First-principles data

crystal; system; theory; remark; intrinsic-atomic-orbital (IAO) charge of O (ground state) [e]
GeO2/Ge(001) stack; "O atom (bonded to 2 Ge at 1.74 to 1.75 Å with an angle of 135°; 2.6 Å from the defect's centre; 2.8 Å into the amorphous GeO2 from the interface) at an O vacancy (charge 0; 2.6 Å into the amorphous GeO2 from the interface) in a stack"; hybrid DFT (HSE06); one small model of the interface; -0.84
amorphous SiO2 with an orthorhombic Hf0.5Zr0.5O2(100) overlayer; "O atom (bonded to 1 Si at 1.61 Å and 1 Hf at 2.15 Å with an angle of 125°; 6.3 Å from the defect's centre; 0.7 Å into the amorphous SiO2 from the interface) at interstitial H (charge -1; 0.4 Å into the amorphous SiO2 from the interface) in a stack"; hybrid DFT (HSE06); "one small model of the interface; the alloy is an ordered stand-in"; -0.91
ZrO2 on Al2O3 (both amorphous); "O atom (bonded to 3 Zr at 2.07 to 2.19 Å; 1.6 Å from the defect's centre; 2.6 Å into the amorphous ZrO2 from the interface) at an O vacancy (charge +2; 4.1 Å into the amorphous ZrO2 from the interface) in a stack"; hybrid DFT (HSE06); "one small model of the interface; includes a wider rearrangement of the stack"; -0.79
Si(110)/SiO2/HfO2 stack; "O atom (bonded to 3 Hf at 2.07 to 2.19 Å; 1.3 Å from the defect's centre; 3.4 Å into the amorphous HfO2 from the SiO2/HfO2 interface nearest the channel's upper face) at an O vacancy (charge +2; 3.5 Å into the amorphous HfO2 from the SiO2/HfO2 interface nearest the channel's upper face) in a stack"; hybrid DFT (HSE06); "one small model of the interface; includes a wider rearrangement of the stack; atoms move off their sites; the defect has rebonded away from its first site"; -0.79